DFT results

compound & symmetry & case & method & remark & result & experiment \\
\hline
trivanadium pentoxide & Cmcm & - & r²SCAN+U & - & E$_{form}$ -2.51 eV/atom & V3O5 (P2/c): formation enthalpy -1933 kJ/mol (298 K) \\
Na2Mg3C9Cl8 & P-3m1 & - & r²SCAN+rVV10 & - & magnetic moment per atom 0.00 Bohr magnetons per atom & - \\
Ca$_2$Er$_6$P$_7$ & Fm$\bar{3}$m & - & DFT-r2SCAN & 4f moments left out & largest site-resolved magnetic moment 0.02 μ_B; magnetic polarization J 0.03 T; abs((N_↑ − N_↓)/(N_↑ + N_↓)) at E$_F$ 55 % & - \\
FeAlO$_3$ & Pna2$_1$ & - & DFT-r2SCAN & - & E$_{form}$ -2.47 eV/atom & - \\
HfSnSeS$_2$ & Pnma & gap: HSE06, wavelength: 589, thickness: 500 & an independent-particle absorption spectrum (r²SCAN+rVV10, shifted to HSE06's gap) & - & calculated energy of the absorption threshold above the fundamental gap 0.67 eV; spread in the absorption edge across light polarizations 0.65 eV; α(589 nm) 1.41 per μm; maximum theoretical power conversion efficiency (PCE) of a solar absorber layer 500 nm thick 17.4 %; index of refraction at 589 nm 3.40; Δn at 589 nm 0.166 & - \\
TiCrH$_4$ & I4$_1$/amd & - & DFT-r2SCAN & - & volume 6.9 A^3/atom & - \\
iron(II) perrhenate & C2/m & - & r²SCAN+U & - & E$_{form}$ -1.83 eV/atom & - \\
Mg$_2$FeRuO$_6$ & R32 & - & r²SCAN+U & - & E$_{form}$ -2.04 eV/atom & - \\
CsMnPd$_3$As$_2$ & Pnma & - & r²SCAN+rVV10 & - & volume 21.6 A^3/atom & - \\
B1 strontia & - & - & evGW0 from PBE & - & evGW0 direct band gap 5.88 eV & smallest direct gap 5.79 eV (NaCl type, single crystal, 2 K, direct gap at X point) \\
BiIrSe$_2$S & Pnma & - & r²SCAN+rVV10 & - & magnetic moment per atom 0.00 Bohr magnetons per atom & - \\
La$_2$CrMoO$_6$ & P2$_1$/c & - & DFT-r2SCAN & - & density 6.93 g/cm^3; E$_{hull}$ (compound itself excluded from the hull) 47 meV atom⁻¹; cohesive energy 6.39 eV/atom & - \\